Task: estimate the r2SCAN result for calcium yttrium silver selenide (Ca2YAgSe4) in P2/m.
Answer: harmonic average of the effective mass of holes over crystal directions 0.573 m₀

Task: estimate the r2SCAN result for the Mg-Sc-Rh compound MgScRh4 in F-43m (on the lattice of MgLaRh4).
Answer: electrical resistivity at 300 K 48.9 μΩ-cm

Q: What does PBEsol give for BaPdO3 in P63mc?
A: The frequency of the lowest Γ-point optical mode (negative values denote imaginary frequencies) is 82.31 cm-1, the orientationally averaged electronic relative permittivity εr,∞ is 5.710 and the long-wavelength refractive index n∞ averaged over polarisation directions is 2.389.

Q: What does PBEsol give for SiGe3 in R3m (remark: without LO-TO splitting)?
A: The highest optical phonon frequency at Γ is 396 cm-1.

Q: What does r2SCAN give for SnHg4Se2Te3 in R3m (remark: without LO-TO splitting)?
A: The highest optical phonon frequency at Γ is 153 cm-1.

Task: estimate the HSE06 result for zincblende zinc sulphide (-3% biaxial strain in the (111) plane, other dimensions held).
Answer: calculated band gap Eg 3.59 eV
As measured, unstrained ZnS (sphalerite, F-43m) has a band gap of 3.6 eV (at Γ).

Q: What does LAK give for RbLiTl2BrCl3 in Pm?
A: The electron effective mass is 0.83 m₀.

Q: What does N12 give for SnGePAs in R3m (on the lattice of ZnGePAs)?
A: The electronic density of states near the Fermi level (within about 0.2 eV) is 0.635 states/eV per atom and the average electron speed at the Fermi level is 6.676 10⁵ m/s.